{"formula": "PN2F5", "sg": "No. 1", "xc": "vdW-DF2", "formation energy from the elements [eV atom⁻¹]": -1.85}
{"formula": "ordered In0.875Al0.125P", "sg": "No. 160", "xc": "PET-MAD-S 1.6+D3(BJ) (machine-learned potential)", "formation energy from the elements [eV atom⁻¹]": -0.39}
{"formula": "LaCu2Zn2B", "sg": "P4/mmm", "xc": "MACE-MPA-0 (machine-learned potential)", "formation energy from the elements [eV atom⁻¹]": -0.09}
{"formula": "GaAlSrS4", "sg": "No. 23", "xc": "r²SCAN", "formation energy from the elements [eV atom⁻¹]": -1.53}
{"formula": "ordered Mg0.125Cd0.875S", "sg": "No. 156", "xc": "r²SCAN", "formation energy from the elements [eV atom⁻¹]": -0.93}
{"formula": "Cu2HgSiSe4", "sg": "I-42m", "xc": "GAM", "formation energy from the elements [eV atom⁻¹]": -0.17}
{"formula": "SnZn2S4", "sg": "No. 121", "xc": "PET-OMat-S (machine-learned potential)", "formation energy from the elements [eV atom⁻¹]": -0.60}
{"formula": "CaRb2I3Cl", "sg": "No. 71", "xc": "r²SCAN", "formation energy from the elements [eV atom⁻¹]": -2.06}
{"formula": "ordered PbGe0.5Si4.5", "sg": "No. 156", "xc": "GGA-PBEsol", "formation energy from the elements [eV atom⁻¹]": 0.23}
{"formula": "BiPbCsCl6", "sg": "No. 149", "xc": "r2SCAN+D3(BJ)", "remark": "doubtful: it includes the strain energy of another functional's geometry", "formation energy from the elements [eV atom⁻¹]": -1.54}
{"formula": "SiGe3S4Se4", "sg": "No. 1", "xc": "PBEsol+D3(BJ)", "remark": "doubtful: it includes the strain energy of another functional's geometry", "formation energy from the elements [eV atom⁻¹]": -0.35}
{"formula": "Ag3CaSi2", "sg": "No. 191", "xc": "PET-OMat-S (machine-learned potential)", "formation energy from the elements [eV atom⁻¹]": -0.05}
{"formula": "Sn2Ir2Mg", "sg": "No. 164", "xc": "MACE-MPA-0 (machine-learned potential)", "formation energy from the elements [eV atom⁻¹]": -0.33}
{"formula": "In2AuNi2", "sg": "No. 156", "xc": "PET-OMat-S (machine-learned potential)", "formation energy from the elements [eV atom⁻¹]": -0.15}
{"formula": "CuZnSc4Mg4", "sg": "No. 65", "xc": "r2SCAN+rVV10", "remark": "doubtful: it includes the strain energy of another functional's geometry", "formation energy from the elements [eV atom⁻¹]": -0.15}
{"formula": "K2SeO4", "sg": "No. 139", "observed": "K2SeO4 (Pnma): formation enthalpy -1112.5 kJ/mol (298.15 K, derived from Gibbs energy and entropy)", "xc": "GGA-PBEsol", "formation energy from the elements [eV atom⁻¹]": -1.08}